DFT results

The (100) surface of HfTiN2 in P4/nmm (6.3 Å film) was studied in SCAN, where its calculated band gap equals 0.00 eV.
Within rev-vdW-DF2, rock-salt LuN(001) surface (11.9 Å thick layer) is found to have an E_vac − E_VBM of 3.63 eV.